Relaxed structures from a DFT study of Al on Si's site at the Si core of the Frank partial of vacancy type in SiC (P63mc)

They can include metastable forms and reference structures, such as a clean host or a free molecule. Learned potentials proposed many of the starting structures, and made any amorphous part.

The defect in the dipole's cell (AlC360Si359, charge +1), relaxed in r2SCAN:
720
Lattice="15.9459 -19.0004 0.0069 16.0182 19.0004 0.1043 0 0 12.3107" pbc="T T T"
Si 21.264 -10.884 0.046
C 15.932 -9.077 0.034
Si 14.174 -8.37 0.028
Si 19.469 -8.438 0.049
C 14.191 -6.492 0.05
C 21.251 -8.993 0.052
Si 24.797 -8.034 0.066
C 19.475 -6.551 0.066
Si 15.976 -5.933 0.064
Si 21.227 -5.874 0.072
C 16.024 -4.062 0.094
C 21.237 -4.01 0.088
C 10.707 -3.709 0.065
Si 17.785 -3.442 0.096
Si 12.545 -3.337 0.096
Si 22.97 -3.342 0.093
C 17.863 -1.566 0.126
C 23.071 -1.476 0.127
Si 16.122 -0.937 0.14
Si 21.3 -0.937 0.123
C 28.16 -0.34 0.115
C 21.227 0.901 0.114
Si 19.503 1.552 0.126
C 8.987 2.865 0.119
C 24.687 3.131 0.106
C 19.483 3.421 0.115
Si 10.731 3.747 0.149
Si 21.237 3.99 0.097
Si 16.025 4.058 0.134
C 10.686 5.606 0.113
Si 7.117 5.748 0.068
C 21.271 5.847 0.089
C 16.006 5.931 0.113
Si 12.454 6.376 0.113
Si 17.765 6.573 0.104
C 7.126 7.657 0.067
C 12.465 8.256 0.096
C 17.766 8.463 0.089
Si 10.657 8.685 0.088
Si 15.989 9.078 0.09
C 10.661 10.569 0.071
C 12.688 -1.512 0.172
Si 10.977 -0.87 0.226
C 16.122 0.929 0.167
Si 14.384 1.55 0.191
C 14.289 3.41 0.15
C 11.042 0.918 0.284
Si 24.316 1.358 0.285
Si 9.221 1.024 0.394
Si 6.359 0.231 1.228
C 7.998 -3.319 1.411
Si 4.462 -2.306 1.429
C 4.497 -0.357 1.357
C 16.789 -16.755 1.488
C 18.619 -14.201 1.529
C 13.231 -14.044 1.52
Si 15.033 -13.49 1.527
C 9.727 -11.098 1.532
Si 13.282 -10.827 1.545
C 7.943 -8.387 1.51
Si 11.511 -8.149 1.545
C 6.165 -5.674 1.484
Si 7.969 -5.224 1.469
C 2.633 -2.903 1.46
Si 0.814 0.32 1.454
C 25.356 0.4 1.529
C 6.35 2.286 1.484
Si 2.671 2.878 1.481
Si 20.408 -13.518 1.553
C 15.038 -11.573 1.551
C 20.4 -11.587 1.577
Si 18.606 -10.998 1.566
C 18.596 -9.098 1.583
C 13.261 -8.936 1.561
C 23.924 -8.743 1.605
Si 16.827 -8.46 1.579
Si 22.116 -8.308 1.598
C 16.84 -6.57 1.6
C 22.116 -6.439 1.609
C 11.516 -6.268 1.56
Si 18.605 -5.941 1.608
Si 13.335 -5.834 1.591
Si 23.867 -5.723 1.612
C 18.639 -4.066 1.631
C 13.393 -3.985 1.631
C 23.849 -3.905 1.617
Si 15.176 -3.421 1.637
Si 20.386 -3.409 1.634
Si 9.816 -3.011 1.607
Si 25.502 -2.989 1.608
C 29.129 -2.955 1.604
Si 24.215 -1.14 1.595
C 30.935 -0.314 1.589
Si 27.288 0.492 1.571
Si 22.167 1.538 1.58
C 27.377 2.505 1.602
Si 29.202 3.023 1.606
Si 8.037 3.309 1.632
C 22.075 3.379 1.643
Si 23.854 3.831 1.618
C 8.028 5.22 1.619
C 23.925 5.66 1.632
C 18.639 5.93 1.644
Si 25.747 6.01 1.621
Si 9.775 6.099 1.644
Si 15.12 6.537 1.649
Si 20.412 6.507 1.634
C 9.796 7.984 1.629
Si 7.981 8.376 1.608
C 15.12 8.423 1.632
C 20.417 8.388 1.622
Si 23.99 8.727 1.622
Si 13.326 8.942 1.631
Si 18.653 9.077 1.624
C 13.317 10.844 1.615
C 18.642 10.974 1.611
Si 11.509 11.303 1.606
Si 22.201 11.417 1.608
Si 16.858 11.63 1.611
C 11.494 13.226 1.596
C 16.844 13.552 1.597
Si 13.227 14.079 1.602
Si 18.642 14.172 1.588
Si 14.991 16.743 1.585
C 15.271 -1.556 1.677
C 20.471 -1.543 1.668
Si 13.543 -0.916 1.708
Si 18.717 -0.939 1.669
C 13.565 0.925 1.739
C 18.717 0.929 1.692
Si 16.964 1.563 1.699
C 11.676 3.322 1.699
C 16.895 3.438 1.673
Si 13.405 3.991 1.685
Si 18.638 4.056 1.659
C 13.368 5.842 1.655
C 9.947 -1.179 1.794
Si 11.825 1.507 1.797
C 8.763 -0.069 2.043
C 7.284 -0.561 2.614
Si 7.182 -2.511 2.906
Si 3.576 0.305 2.933
C 14.052 -16.696 3.036
Si 15.885 -16.099 3.034
Si 8.845 -7.847 3.048
C 8.831 -5.95 3.025
Si 5.314 -4.947 3.016
C 5.348 -3.004 2.978
C 1.734 -0.327 2.98
C 3.59 2.237 3.011
Si 5.407 2.909 3.033
C 15.915 -14.175 3.061
Si 17.715 -13.557 3.072
Si 12.38 -13.309 3.063
C 17.715 -11.638 3.099
C 12.373 -11.397 3.081
Si 15.941 -10.971 3.094
Si 21.263 -10.886 3.125
Si 10.633 -10.569 3.073
C 15.933 -9.077 3.111
C 21.25 -8.997 3.132
C 10.597 -8.68 3.079
Si 14.175 -8.369 3.105
Si 19.471 -8.437 3.127
Si 24.799 -8.045 3.148
C 14.192 -6.492 3.127
C 19.479 -6.547 3.144
C 24.802 -6.173 3.15
Si 15.977 -5.933 3.141
Si 21.234 -5.87 3.149
Si 10.658 -5.572 3.098
Si 26.525 -5.272 3.148
C 10.706 -3.709 3.143
C 26.499 -3.334 3.146
Si 28.181 -2.35 3.137
C 28.11 -0.279 3.129
Si 29.999 0.349 3.124
Si 24.796 1.236 3.073
C 24.651 3.039 3.148
Si 26.577 3.311 3.15
C 5.383 4.872 3.084
Si 7.117 5.747 3.146
C 7.126 7.656 3.144
C 10.664 10.565 3.149
C 21.303 10.848 3.149
Si 19.537 11.587 3.147
C 14.152 13.486 3.142
C 19.53 13.506 3.13
Si 15.935 14.181 3.135
C 15.915 16.11 3.123
Si 17.739 16.747 3.104
C 16.025 -4.062 3.171
C 21.254 -3.998 3.163
Si 17.786 -3.44 3.173
Si 12.544 -3.338 3.173
Si 22.996 -3.331 3.152
C 17.863 -1.565 3.201
C 12.685 -1.512 3.249
C 23.174 -1.419 3.151
Si 16.123 -0.938 3.215
Si 21.38 -0.913 3.186
C 16.128 0.928 3.235
C 21.413 0.931 3.225
Si 19.596 1.56 3.219
C 8.987 2.865 3.196
C 14.292 3.41 3.225
C 19.496 3.423 3.201
Si 10.73 3.747 3.226
Si 21.244 3.993 3.195
Si 16.028 4.057 3.209
C 26.581 5.226 3.159
C 10.686 5.606 3.191
C 16.007 5.93 3.188
C 21.274 5.852 3.178
Si 23.066 6.342 3.166
Si 12.454 6.375 3.191
Si 17.766 6.572 3.18
C 23.073 8.21 3.162
C 12.467 8.254 3.173
C 17.767 8.462 3.165
Si 10.659 8.682 3.166
Si 21.317 8.96 3.16
Si 15.989 9.077 3.167
C 15.975 10.979 3.153
Si 14.176 11.548 3.152
Si 10.976 -0.87 3.303
Si 14.388 1.55 3.264
C 11.04 0.918 3.361
Si 9.22 1.024 3.472
Si 6.359 0.231 4.306
C 4.5 -0.358 4.436
Si 7.969 -5.224 4.546
C 7.998 -3.319 4.489
C 2.635 -2.904 4.538
Si 4.463 -2.306 4.507
Si 0.806 0.321 4.53
C 16.789 -16.755 4.567
C 18.618 -14.201 4.607
C 13.232 -14.043 4.597
Si 15.034 -13.49 4.604
Si 20.407 -13.518 4.631
C 15.038 -11.573 4.627
C 9.727 -11.104 4.608
Si 18.607 -10.998 4.644
Si 13.282 -10.828 4.623
C 13.261 -8.936 4.636
C 7.944 -8.384 4.588
Si 11.511 -8.148 4.623
C 11.516 -6.267 4.637
C 6.165 -5.674 4.562
C 25.349 0.418 4.615
C 6.35 2.286 4.562
Si 2.67 2.877 4.56
C 20.4 -11.589 4.655
C 18.596 -9.098 4.66
C 23.923 -8.748 4.684
Si 16.827 -8.459 4.656
Si 22.117 -8.309 4.675
C 16.841 -6.569 4.677
C 22.117 -6.438 4.686
Si 18.607 -5.938 4.685
Si 13.335 -5.834 4.667
Si 23.866 -5.719 4.687
C 18.645 -4.062 4.704
C 13.393 -3.985 4.707
C 23.846 -3.894 4.69
Si 15.174 -3.42 4.713
Si 20.394 -3.402 4.702
Si 9.816 -3.011 4.685
Si 25.505 -2.991 4.689
C 29.121 -2.943 4.677
C 20.497 -1.533 4.718
Si 24.236 -1.128 4.678
Si 18.73 -0.938 4.731
C 30.912 -0.312 4.659
Si 27.27 0.508 4.66
C 18.727 0.929 4.748
C 27.378 2.511 4.686
Si 29.204 3.025 4.685
Si 8.037 3.309 4.71
C 16.893 3.438 4.748
C 22.083 3.36 4.747
Si 23.862 3.797 4.712
Si 18.634 4.057 4.738
C 8.028 5.22 4.697
C 23.928 5.639 4.691
C 13.369 5.841 4.732
C 18.637 5.931 4.72
Si 25.747 6.001 4.707
Si 9.775 6.098 4.722
Si 15.121 6.536 4.725
Si 20.406 6.515 4.711
C 9.796 7.983 4.707
Si 7.981 8.373 4.687
C 15.122 8.422 4.709
C 20.414 8.394 4.7
Si 23.991 8.73 4.699
Si 13.327 8.94 4.709
Si 18.651 9.079 4.701
C 13.319 10.839 4.693
C 18.641 10.975 4.689
Si 11.511 11.296 4.688
Si 22.2 11.417 4.686
Si 16.858 11.63 4.689
C 11.498 13.215 4.682
C 16.845 13.551 4.675
Si 13.225 14.078 4.679
Si 18.642 14.171 4.666
Si 14.985 16.747 4.661
C 15.267 -1.556 4.75
Si 13.541 -0.916 4.783
C 13.564 0.926 4.811
Si 16.969 1.563 4.76
C 11.676 3.322 4.775
Si 13.406 3.99 4.76
C 9.947 -1.179 4.872
Si 11.825 1.507 4.872
Si 22.193 1.518 4.888
C 8.763 -0.069 5.121
C 7.284 -0.561 5.692
Si 7.182 -2.511 5.984
Si 3.576 0.304 6.009
C 14.046 -16.697 6.115
Si 15.881 -16.1 6.113
C 15.913 -14.175 6.139
Si 17.714 -13.557 6.149
Si 12.381 -13.3 6.141
Si 10.635 -10.568 6.149
Si 8.845 -7.848 6.127
C 8.831 -5.95 6.104
Si 5.314 -4.947 6.094
C 5.349 -3.004 6.056
C 1.732 -0.328 6.053
Si 24.48 1.267 6.054
C 3.59 2.237 6.089
Si 5.407 2.908 6.111
C 17.715 -11.639 6.176
C 12.38 -11.389 6.159
Si 15.94 -10.972 6.171
Si 21.263 -10.886 6.203
C 15.932 -9.077 6.188
C 21.25 -8.997 6.209
C 10.598 -8.68 6.155
Si 14.175 -8.37 6.182
Si 19.47 -8.437 6.204
Si 24.799 -8.044 6.225
C 14.191 -6.492 6.204
C 19.477 -6.548 6.222
C 24.801 -6.173 6.224
Si 15.976 -5.933 6.218
Si 21.232 -5.869 6.225
Si 10.659 -5.572 6.176
Si 26.523 -5.27 6.229
C 16.024 -4.062 6.246
C 21.248 -3.999 6.237
C 10.707 -3.709 6.22
Si 17.785 -3.44 6.245
Si 22.987 -3.324 6.226
C 26.495 -3.335 6.229
Si 28.171 -2.348 6.214
C 23.149 -1.414 6.218
C 28.079 -0.279 6.196
Si 29.982 0.35 6.199
C 24.699 3.09 6.223
Si 26.549 3.322 6.234
C 5.383 4.872 6.162
C 26.599 5.242 6.237
Si 7.117 5.747 6.224
Si 23.064 6.339 6.233
C 7.126 7.655 6.224
C 23.073 8.208 6.234
C 17.766 8.463 6.243
Si 10.659 8.682 6.245
Si 21.317 8.96 6.237
Si 15.989 9.077 6.245
C 10.664 10.565 6.229
C 21.303 10.848 6.227
C 15.975 10.979 6.231
Si 14.176 11.548 6.229
Si 19.537 11.587 6.225
C 14.152 13.486 6.217
C 19.53 13.505 6.208
Si 15.934 14.181 6.211
C 15.913 16.11 6.197
Si 17.737 16.747 6.18
Si 12.544 -3.337 6.25
C 17.861 -1.565 6.262
C 12.686 -1.512 6.326
Si 16.121 -0.936 6.284
Si 21.344 -0.917 6.271
C 16.124 0.93 6.3
Si 14.385 1.551 6.334
Si 19.52 1.555 6.313
C 8.987 2.865 6.274
C 14.289 3.41 6.302
C 19.479 3.424 6.28
Si 10.73 3.747 6.303
Si 21.226 4.007 6.273
Si 16.025 4.057 6.286
C 10.687 5.606 6.268
C 16.007 5.93 6.266
C 21.267 5.861 6.25
Si 12.455 6.375 6.268
Si 17.765 6.573 6.258
C 12.467 8.253 6.251
Si 10.976 -0.87 6.38
C 11.041 0.919 6.437
C 21.254 0.914 6.358
Si 9.221 1.025 6.549
Si 6.359 0.23 7.384
C 4.498 -0.358 7.513
C 16.785 -16.756 7.645
C 6.165 -5.674 7.64
Si 7.97 -5.224 7.624
C 7.999 -3.318 7.567
C 2.634 -2.904 7.615
Si 4.462 -2.306 7.585
Si 0.807 0.32 7.602
C 6.351 2.286 7.64
Si 2.669 2.877 7.638
C 18.617 -14.201 7.684
C 13.229 -14.043 7.676
Si 15.03 -13.491 7.682
Si 20.407 -13.518 7.709
C 15.039 -11.574 7.705
C 20.4 -11.587 7.734
C 9.727 -11.097 7.684
Si 18.606 -10.998 7.721
Si 13.284 -10.824 7.701
C 18.595 -9.099 7.737
C 13.262 -8.934 7.715
Si 16.826 -8.461 7.734
C 7.943 -8.387 7.665
Si 11.511 -8.148 7.7
C 11.516 -6.267 7.715
Si 13.335 -5.834 7.745
C 29.123 -2.953 7.747
C 30.92 -0.315 7.723
C 25.239 0.449 7.689
Si 27.195 0.514 7.728
Si 18.642 14.171 7.743
Si 14.985 16.742 7.734
C 23.924 -8.743 7.764
Si 22.116 -8.308 7.752
C 16.838 -6.572 7.755
C 22.114 -6.439 7.762
Si 18.602 -5.943 7.762
Si 23.864 -5.719 7.76
C 18.633 -4.07 7.781
C 13.393 -3.985 7.785
C 23.841 -3.901 7.76
Si 15.176 -3.42 7.79
Si 20.378 -3.416 7.777
Si 9.816 -3.011 7.763
Si 25.489 -2.975 7.765
C 15.271 -1.555 7.826
C 20.45 -1.557 7.783
Si 24.196 -1.12 7.757
Si 18.7 -0.94 7.804
C 18.662 0.926 7.833
Si 16.933 1.563 7.842
C 27.363 2.51 7.762
Si 29.187 3.021 7.761
Si 8.038 3.308 7.788
C 16.884 3.44 7.828
C 22.067 3.385 7.805
Si 23.858 3.826 7.755
Si 13.404 3.991 7.838
Si 18.626 4.061 7.817
C 8.028 5.22 7.775
C 23.924 5.661 7.761
C 13.368 5.842 7.81
C 18.635 5.934 7.8
Si 25.749 6.01 7.777
Si 9.775 6.098 7.8
Si 15.12 6.537 7.803
Si 20.407 6.513 7.792
C 9.796 7.984 7.785
Si 7.981 8.376 7.765
C 15.12 8.423 7.787
C 20.415 8.392 7.779
Si 23.991 8.726 7.776
Si 13.326 8.942 7.787
Si 18.652 9.078 7.78
C 13.317 10.843 7.771
C 18.641 10.975 7.767
Si 11.508 11.303 7.77
Si 22.201 11.417 7.764
Si 16.858 11.631 7.766
C 11.493 13.226 7.766
C 16.845 13.552 7.752
Si 13.225 14.081 7.753
Si 13.544 -0.915 7.86
C 13.564 0.927 7.886
Si 11.825 1.507 7.949
Si 22.099 1.541 7.919
C 11.675 3.322 7.853
C 9.949 -1.179 7.95
C 8.764 -0.069 8.199
C 7.285 -0.561 8.769
Si 24.271 1.356 9.03
C 5.348 -3.004 9.133
Si 7.182 -2.51 9.061
C 1.729 -0.327 9.13
Si 3.574 0.304 9.086
C 14.034 -16.7 9.193
Si 15.876 -16.101 9.191
C 15.911 -14.177 9.217
Si 17.713 -13.558 9.227
Si 12.375 -13.297 9.216
C 12.38 -11.386 9.236
Si 15.94 -10.972 9.249
Si 10.634 -10.569 9.227
C 10.597 -8.68 9.234
Si 8.845 -7.849 9.204
C 8.831 -5.951 9.181
Si 5.314 -4.947 9.171
C 28.107 -0.334 9.193
C 3.589 2.237 9.166
Si 5.407 2.908 9.188
C 5.383 4.872 9.24
C 17.715 -11.639 9.254
Si 21.263 -10.884 9.281
C 15.932 -9.078 9.266
C 21.251 -8.993 9.289
Si 14.174 -8.369 9.26
Si 19.469 -8.439 9.282
Si 24.796 -8.034 9.306
C 19.473 -6.552 9.3
C 14.19 -6.491 9.282
C 24.798 -6.156 9.306
Si 15.975 -5.933 9.296
Si 21.227 -5.875 9.302
Si 10.659 -5.572 9.253
Si 26.515 -5.246 9.311
C 16.022 -4.062 9.325
C 21.234 -4.013 9.314
C 10.708 -3.708 9.298
Si 17.782 -3.443 9.325
Si 12.546 -3.337 9.328
Si 22.965 -3.339 9.287
C 26.481 -3.296 9.311
Si 28.178 -2.334 9.275
C 17.856 -1.569 9.348
C 23.062 -1.475 9.251
Si 21.289 -0.939 9.318
Si 29.991 0.337 9.254
C 24.68 3.123 9.271
Si 26.525 3.331 9.294
Si 21.233 3.994 9.348
C 26.591 5.25 9.309
C 10.687 5.606 9.346
Si 7.117 5.748 9.301
C 16.005 5.931 9.345
C 21.269 5.851 9.335
Si 23.067 6.331 9.315
Si 12.454 6.376 9.346
Si 17.763 6.574 9.336
C 7.126 7.656 9.301
C 23.074 8.203 9.315
C 12.465 8.256 9.329
C 17.765 8.464 9.322
Si 10.657 8.685 9.322
Si 21.318 8.959 9.316
Si 15.988 9.078 9.323
C 10.66 10.569 9.307
C 21.303 10.847 9.305
C 15.974 10.98 9.308
Si 14.175 11.551 9.307
Si 19.538 11.586 9.303
C 14.151 13.491 9.295
C 19.53 13.506 9.285
Si 15.934 14.183 9.289
C 15.912 16.112 9.274
Si 17.736 16.747 9.257
C 12.689 -1.511 9.404
Si 16.117 -0.936 9.367
C 16.107 0.929 9.387
C 21.187 0.898 9.385
Si 14.376 1.551 9.417
Si 19.476 1.553 9.376
C 8.988 2.865 9.352
C 14.285 3.41 9.381
C 19.476 3.423 9.357
Si 10.731 3.747 9.381
Si 16.02 4.059 9.365
Si 10.979 -0.87 9.458
C 11.044 0.919 9.516
Si 9.223 1.024 9.627
Si 6.359 0.231 10.461
C 7.999 -3.318 10.644
C 4.498 -0.358 10.59
C 16.786 -16.756 10.721
C 7.943 -8.388 10.743
C 6.165 -5.675 10.717
Si 7.97 -5.224 10.702
C 2.633 -2.904 10.693
Si 4.462 -2.306 10.662
Si 0.804 0.32 10.681
C 6.351 2.286 10.717
Si 2.669 2.877 10.714
C 18.617 -14.201 10.762
C 13.23 -14.036 10.753
Si 15.032 -13.489 10.759
Si 20.407 -13.518 10.786
C 15.039 -11.573 10.783
C 20.4 -11.588 10.811
C 9.725 -11.102 10.763
Si 18.605 -10.999 10.799
Si 13.284 -10.824 10.778
C 18.594 -9.1 10.815
C 13.262 -8.933 10.793
C 23.924 -8.742 10.839
Si 16.825 -8.461 10.811
Si 22.12 -8.298 10.831
Si 11.511 -8.148 10.778
C 16.837 -6.572 10.833
C 22.122 -6.422 10.842
C 11.516 -6.267 10.793
Si 18.601 -5.943 10.841
Si 13.335 -5.834 10.823
Si 23.873 -5.679 10.841
C 23.852 -3.834 10.844
Si 9.817 -3.011 10.84
Si 25.489 -2.855 10.841
C 29.12 -2.937 10.827
Si 23.931 -1.051 10.84
C 30.911 -0.314 10.806
Al 27.51 0.573 10.819
C 23.914 0.778 10.836
C 27.319 2.577 10.841
Si 29.181 3.037 10.839
Si 23.872 3.786 10.844
Si 7.98 8.377 10.842
C 13.317 10.844 10.848
C 18.641 10.976 10.844
Si 11.509 11.306 10.843
Si 22.201 11.417 10.842
Si 16.858 11.631 10.844
C 11.496 13.227 10.835
C 16.844 13.553 10.83
Si 13.224 14.088 10.831
Si 18.642 14.172 10.821
Si 14.984 16.745 10.813
C 18.634 -4.07 10.862
C 13.394 -3.985 10.864
Si 15.176 -3.42 10.87
Si 20.381 -3.419 10.86
C 15.272 -1.555 10.91
C 20.459 -1.556 10.879
Si 13.544 -0.916 10.941
Si 18.702 -0.943 10.891
C 18.654 0.923 10.914
Si 22.08 1.454 10.885
Si 16.928 1.562 10.924
Si 8.038 3.308 10.865
C 11.676 3.322 10.932
C 22.093 3.314 10.876
C 16.883 3.439 10.905
Si 13.404 3.991 10.918
Si 18.624 4.061 10.892
C 8.028 5.22 10.852
C 23.923 5.634 10.852
C 13.368 5.842 10.889
C 18.634 5.934 10.877
Si 25.746 6.002 10.855
Si 9.775 6.099 10.878
Si 15.12 6.538 10.882
Si 20.406 6.514 10.867
C 9.795 7.984 10.862
C 15.12 8.424 10.865
C 20.414 8.393 10.856
Si 23.991 8.725 10.854
Si 13.326 8.943 10.864
Si 18.651 9.079 10.858
C 9.949 -1.179 11.027
C 13.565 0.926 10.972
Si 11.825 1.507 11.03
C 8.765 -0.069 11.276
C 7.284 -0.561 11.846
Si 7.182 -2.51 12.139
Si 5.314 -4.947 12.249
C 5.348 -3.004 12.21
C 1.73 -0.327 12.208
Si 3.575 0.305 12.163
C 3.59 2.237 12.243
C 14.041 -16.701 12.266
Si 15.88 -16.1 12.266
C 15.912 -14.176 12.294
Si 17.714 -13.557 12.305
Si 12.378 -13.296 12.296
C 17.715 -11.639 12.332
C 12.38 -11.386 12.313
Si 15.94 -10.972 12.327
Si 10.634 -10.569 12.304
C 10.597 -8.68 12.311
Si 8.845 -7.848 12.281
C 8.831 -5.951 12.258
Si 10.659 -5.572 12.331
Si 5.407 2.909 12.265
C 5.383 4.872 12.317
Si 17.737 16.748 12.335
C 24.799 -6.157 12.376
Si 26.518 -5.248 12.372
C 26.489 -3.294 12.367
Si 28.194 -2.34 12.381
Si 30.015 0.335 12.372
Si 26.536 3.336 12.389
C 26.594 5.252 12.4
Si 23.068 6.331 12.392
C 23.074 8.203 12.393
Si 21.318 8.958 12.393
C 21.303 10.847 12.382
C 15.974 10.98 12.386
Si 14.175 11.551 12.384
Si 19.538 11.586 12.38
C 14.151 13.491 12.372
C 19.53 13.506 12.363
Si 15.934 14.183 12.367
C 15.913 16.112 12.353
